{"formula": "orthorhombic ZnSiN2", "sg": "Pna21", "case": "substitutional antimony on the nitrogen site (site 2 of 2), 1/16 substitution", "xc": "RS-DDH", "calculated largest Eg near the Fermi energy [eV]": 3.061, "calculated energy gap between occupied and unoccupied states [eV]": 3.061}
{"formula": "(001) PbBa2 surface", "sg": "Pnma", "case": "film thickness 10.6 Å", "xc": "hybrid DFT (HSE06)", "work function Φ [eV]": 2.28}
{"formula": "(110) Al3RhRu3Ti surface", "sg": "P4mm", "case": "film thickness 6.4 Å", "xc": "DFT (r2SCAN)", "surface energy σ [J m⁻²]": 2.45}
{"formula": "BiSc5Te4", "sg": "C2/m", "case": "substitutional sulfur on the tellurium site (site 1 of 2), 1/12 substitution", "xc": "DFT (LDA)", "remark": "doubtful: it includes the strain energy of another functional's geometry", "ΔE_sub [eV]": -2.15}
{"formula": "AuIn8", "sg": "I4/mmm", "case": "(101) surface, 8.2 Å film", "xc": "WC", "remark": "doubtful: it includes the strain energy of another functional's geometry", "surface energy σ [J m⁻²]": 0.45}
{"formula": "TaZrSi", "case": "(001)-oriented slab, ~7 Å thick, indexed on the ordered crystal's axes, outermost Zr replaced by Ti", "xc": "DFT (r2SCAN)", "density of states within about 0.2 eV of the Fermi energy [states/eV per atom]": 0.722}
{"formula": "Ta3NbSn2O12", "sg": "P1", "xc": "MACE-MPA-0 (machine-learned potential)", "E_f [eV per atom]": -2.64}
{"formula": "Sr2ZnAsBi", "sg": "P21/m", "case": "neutral zinc antisite on the bismuth site, 30-atom host supercell, chemical potentials taken from the elemental phases", "xc": "DFT-PBEsol", "remark": "doubtful: it relaxed to a cell whose proportions differ from the given one's by over 8%", "energy of formation [eV]": 2.18}
{"formula": "(001) TlPO3 surface", "sg": "P21/c", "case": "film thickness 18.1 Å", "xc": "HSE12s", "calculated energy band gap [eV]": 5.25}
{"formula": "IrMgRbCl6", "sg": "P312", "xc": "DFT-PBEsol", "calculated largest Eg near the Fermi energy [eV]": 2.217, "calculated energy gap between occupied and unoccupied states [eV]": 2.217}
{"formula": "(110) Zn2ZrSc surface", "sg": "Fm-3m", "case": "film thickness 11.6 Å", "xc": "HSE12s+SOC", "density of states within about 0.2 eV of the Fermi energy [states/eV per atom]": 0.657}
{"formula": "RuCuAl2", "sg": "Fm-3m", "xc": "DFT-PBEsol", "volume per atom [A^3/atom]": 13.0}
{"formula": "MoNbSe4", "sg": "Pmma", "xc": "DFT (LDA)", "density of states within about 0.4 eV of the Fermi energy [states/eV per atom]": 0.576}
{"formula": "Ti3Nb2HfC6", "sg": "C2/m", "case": "neutral titanium vacancy defect (site 1 of 2), 36-site supercell", "xc": "DFT-PBEsol", "density of states within about 0.4 eV of the Fermi energy [states/eV per atom]": 0.273}
{"formula": "SiN2", "sg": "Pa-3", "case": "Se substituting for N, 1 in 16", "xc": "RS-DDH", "calculated largest Eg near the Fermi energy [eV]": 2.794, "calculated energy gap between occupied and unoccupied states [eV]": 1.730, "total spin moment per cell [μ_B]": 1, "maximum site-projected spin moment [μ_B]": 0.308}
{"formula": "GaMn2Mo", "sg": "Fm-3m", "xc": "DFT-PBEsol", "E_f [eV per atom]": -0.09}
{"formula": "Ta4Co5IrAl6", "sg": "Fmm2", "xc": "DFT-PBEsol", "density of states within about 0.4 eV of the Fermi energy [states/eV per atom]": 0.956, "DOS spin polarization near EF [%]": -4.28, "maximum site-projected spin moment [μ_B]": 0.570, "energy relative to the composition-weighted average of Ta2Co3Al3 and Ta2Ir3Al3 in their P-4m2 forms [meV/atom]": 2.654}
{"formula": "CsLiSeO4", "sg": "F-43m", "case": "neutral Se vacancy, 56-atom cell", "xc": "hybrid DFT (HSE06)", "remark": "doubtful: the cell's symmetry or starting geometry may have kept it from a lower structure", "calculated largest Eg near the Fermi energy [eV]": 3.352, "calculated energy gap between occupied and unoccupied states [eV]": 3.352, "total spin moment per cell [μ_B]": 6, "maximum site-projected spin moment [μ_B]": 1.290}
{"formula": "InYBa2Se5", "sg": "P21", "case": "substitutional arsenic on the selenium site (next to 1 Y), 1/20 substitution", "xc": "hybrid DFT (HSE06)", "ΔE_sub [eV]": 2.80}
{"formula": "Pt2Co2LaSi", "sg": "Cmmm", "xc": "DFT-PBEsol", "a-axis lattice constant [Å]": 5.491, "lattice parameter b [Å]": 8.497, "c-axis lattice parameter [Å]": 4.014, "density [g/cm3]": 11.97, "mean nearest-neighbour distance [Å]": 2.509, "mean Pt–neighbor distance (8 nearest neighbors) [Å]": 2.621}
{"formula": "TaLa2N3O", "sg": "Immm", "case": "neutral tantalum self-interstitial, 35-atom host supercell, chemical potentials taken from the elemental phases", "xc": "optPBE-vdW", "remark": "doubtful: it includes the strain energy of another functional's geometry", "energy of formation [eV]": 4.24}
{"formula": "ZnMg5", "sg": "P-6m2", "xc": "PET-OMat-S (machine-learned potential)", "volume per atom [A^3/atom]": 21.4}
{"formula": "Hf7C3", "sg": "R-3m", "xc": "DFT (r2SCAN)", "density of states within about 0.4 eV of the Fermi energy [states/eV per atom]": 0.536}
{"formula": "NaTaN2", "sg": "I-42d", "case": "neutral Ta interstitial, 32-atom cell", "xc": "TASK", "total spin moment per cell [μ_B]": 1.002, "maximum site-projected spin moment [μ_B]": 0.269}